conversion of one MoO2Br2(g) with 3 CH3CH2OH(g) to Mo(s), releasing 3 CH3CHO(g), 2 HBr(g) and 2 H2O(g) was studied in ωB97M-V with measured sublimation enthalpies (remark: this method missed its lab check), where its enthalpy of reaction at 298 K equals 1.13 eV.